{"compound": "monoclinic CaMg3Ir", "space_group": "P21/m, #11", "method": "DFT (r2SCAN)", "colour CIELAB (L*)": 83, "colour CIELAB (a*)": 3, "colour CIELAB (b*)": 3, "colour CIELAB (C*)": 4}
{"compound": "tetragonal Sr2Pd4Ge3Bi", "space_group": "P-4m2, #115", "method": "DFT (r2SCAN)", "colour CIELAB (L*)": 83, "colour CIELAB (a*)": -3, "colour CIELAB (b*)": 24, "colour CIELAB (C*)": 24}
{"compound": "Au2PdGa", "space_group": "Fmmm", "method": "DFT (r2SCAN)", "colour CIELAB (L*)": 81, "colour CIELAB (a*)": 3, "colour CIELAB (b*)": 6, "colour CIELAB (C*)": 6}
{"compound": "tetragonal La2Pt3AuSn4", "space_group": "P-4m2, #115", "method": "DFT (r2SCAN)", "colour CIELAB (L*)": 76, "colour CIELAB (a*)": -3, "colour CIELAB (b*)": 11, "colour CIELAB (C*)": 11}
{"compound": "tetragonal Sr2Cu3AuSn4", "space_group": "P-4m2, #115", "method": "DFT (r2SCAN)", "colour CIELAB (L*)": 74, "colour CIELAB (a*)": 12, "colour CIELAB (b*)": 4, "colour CIELAB (C*)": 12}
{"compound": "monoclinic Ca2Au2Al", "space_group": "C2/m, #12", "method": "DFT (r2SCAN)", "colour CIELAB (L*)": 84, "colour CIELAB (a*)": 0.00, "colour CIELAB (b*)": 6, "colour CIELAB (C*)": 6}
{"compound": "BaSrGa2Ge2", "space_group": "P63/mmc", "method": "DFT (r2SCAN)", "colour CIELAB (L*)": 70, "colour CIELAB (a*)": -1, "colour CIELAB (b*)": -2, "colour CIELAB (C*)": 2}
{"compound": "hexagonal Sc4SnN2S", "space_group": "P-6m2, #187", "method": "DFT (r2SCAN)", "colour CIELAB (L*)": 73, "colour CIELAB (a*)": 0.00, "colour CIELAB (b*)": 8, "colour CIELAB (C*)": 8}
{"compound": "monoclinic Zr5Pt", "space_group": "Cm, #8", "method": "DFT (r2SCAN)", "colour CIELAB (L*)": 81, "colour CIELAB (a*)": 0.00, "colour CIELAB (b*)": 1, "colour CIELAB (C*)": 1}
{"compound": "hexagonal Ti2CTe", "space_group": "P63/mmc, #194", "method": "DFT (r2SCAN)", "colour CIELAB (L*)": 71, "colour CIELAB (a*)": -2, "colour CIELAB (b*)": 2, "colour CIELAB (C*)": 3}
{"compound": "tetragonal ordered YGa0.2Al0.8", "space_group": "P4/mmm, #123", "method": "DFT (r2SCAN)", "colour CIELAB (L*)": 83, "colour CIELAB (a*)": -1, "colour CIELAB (b*)": 1, "colour CIELAB (C*)": 2}
{"compound": "cubic WMnRuGa", "space_group": "F-43m, #216", "method": "DFT (r2SCAN)", "colour CIELAB (L*)": 84, "colour CIELAB (a*)": -4, "colour CIELAB (b*)": 3, "colour CIELAB (C*)": 5}
{"compound": "cubic Y4GeAs3", "space_group": "Pm-3m, #221", "method": "DFT (r2SCAN)", "colour CIELAB (L*)": 63, "colour CIELAB (a*)": 1, "colour CIELAB (b*)": 1, "colour CIELAB (C*)": 2}
{"compound": "rhombohedral Y2Mg2Cu15", "space_group": "R-3m, #166", "method": "DFT (r2SCAN)", "colour CIELAB (L*)": 84, "colour CIELAB (a*)": 2, "colour CIELAB (b*)": 6, "colour CIELAB (C*)": 6}
{"compound": "HfNiPdSn", "space_group": "F-43m", "method": "DFT (r2SCAN)", "colour CIELAB (L*)": 73, "colour CIELAB (a*)": 6, "colour CIELAB (b*)": 3, "colour CIELAB (C*)": 6}
{"compound": "monoclinic Sc2Ni2Si", "space_group": "C2/c, #15", "method": "DFT (r2SCAN)", "colour CIELAB (L*)": 75, "colour CIELAB (a*)": 3, "colour CIELAB (b*)": 1, "colour CIELAB (C*)": 3}
{"compound": "tetragonal Hf2FeAl", "space_group": "P4/mmm, #123", "method": "DFT (r2SCAN)", "colour CIELAB (L*)": 78, "colour CIELAB (a*)": 2, "colour CIELAB (b*)": -2, "colour CIELAB (C*)": 3}
{"compound": "monoclinic ordered Sc3AsSe1.5S0.5", "space_group": "C2/m, #12", "method": "DFT (r2SCAN)", "colour CIELAB (L*)": 54, "colour CIELAB (a*)": 0.00, "colour CIELAB (b*)": -7, "colour CIELAB (C*)": 7}
{"compound": "tetragonal Ta4NiSi", "space_group": "P4/mcc, #124", "method": "DFT (r2SCAN)", "colour CIELAB (L*)": 79, "colour CIELAB (a*)": 0.00, "colour CIELAB (b*)": -1, "colour CIELAB (C*)": 1}
{"compound": "LiSc3Ru2", "space_group": "P4/mmm", "method": "DFT (r2SCAN)", "colour CIELAB (L*)": 73, "colour CIELAB (a*)": 4, "colour CIELAB (b*)": 4, "colour CIELAB (C*)": 6}
{"compound": "monoclinic NiZn", "space_group": "C2/m, #12", "method": "DFT (r2SCAN)", "colour CIELAB (L*)": 76, "colour CIELAB (a*)": 2, "colour CIELAB (b*)": 5, "colour CIELAB (C*)": 6}
{"compound": "orthorhombic Ba3Pt", "space_group": "Cmcm, #63", "method": "r²SCAN+rVV10", "colour CIELAB (L*)": 76, "colour CIELAB (a*)": -2, "colour CIELAB (b*)": 21, "colour CIELAB (C*)": 21}
{"compound": "hexagonal BiZr4N2S", "space_group": "P-6m2, #187", "method": "DFT (r2SCAN)", "colour CIELAB (L*)": 80, "colour CIELAB (a*)": 1, "colour CIELAB (b*)": 5, "colour CIELAB (C*)": 5}
{"compound": "orthorhombic BaAlSn3", "space_group": "Cmcm, #63", "method": "DFT (r2SCAN)", "colour CIELAB (L*)": 82, "colour CIELAB (a*)": 1, "colour CIELAB (b*)": -1, "colour CIELAB (C*)": 1}
{"compound": "orthorhombic Ba3Cu11", "space_group": "Immm, #71", "method": "DFT (r2SCAN)", "colour CIELAB (L*)": 80, "colour CIELAB (a*)": 0.00, "colour CIELAB (b*)": 6, "colour CIELAB (C*)": 6}
{"compound": "Ba2Rh2GeSi", "space_group": "P4mm", "method": "r²SCAN+rVV10", "colour CIELAB (L*)": 67, "colour CIELAB (a*)": 10, "colour CIELAB (b*)": 1, "colour CIELAB (C*)": 10}
{"compound": "La2Pd3Cu2", "space_group": "Cmcm", "method": "DFT (r2SCAN)", "colour CIELAB (L*)": 75, "colour CIELAB (a*)": 2, "colour CIELAB (b*)": 2, "colour CIELAB (C*)": 3}
{"compound": "cubic VNi4Pt", "space_group": "F-43m, #216", "method": "DFT (r2SCAN)", "colour CIELAB (L*)": 87, "colour CIELAB (a*)": -1, "colour CIELAB (b*)": 3, "colour CIELAB (C*)": 3}
{"compound": "Y2Ni2Zn", "space_group": "C2/c", "method": "DFT (r2SCAN)", "colour CIELAB (L*)": 80, "colour CIELAB (a*)": 2, "colour CIELAB (b*)": 1, "colour CIELAB (C*)": 2}
{"compound": "Zr2Ir3Al9", "space_group": "Cmcm", "method": "DFT (r2SCAN)", "colour CIELAB (L*)": 77, "colour CIELAB (a*)": 2, "colour CIELAB (b*)": 2, "colour CIELAB (C*)": 3}
{"compound": "monoclinic SrRhSb", "space_group": "P21/c, #14", "method": "r²SCAN+rVV10", "colour CIELAB (L*)": 74, "colour CIELAB (a*)": 1, "colour CIELAB (b*)": 5, "colour CIELAB (C*)": 6}
{"compound": "rhombohedral SrCaPtAl", "space_group": "R3m, #160", "method": "r²SCAN+rVV10", "colour CIELAB (L*)": 79, "colour CIELAB (a*)": 5, "colour CIELAB (b*)": 2, "colour CIELAB (C*)": 6}